First-principles data

Calculations on NZr [Fm-3m, #225] (stretched along [111] with all other stress components relaxed to a constant 2 GPa hydrostatic tension, stress and strain in excess of their hydrostatic values) with DFT (r2SCAN) (remark: past the first instability in r2SCAN) yield a distance between the Zr-N neighbours that the load stretches most (at 50% tensile strain) of 2.679 Å.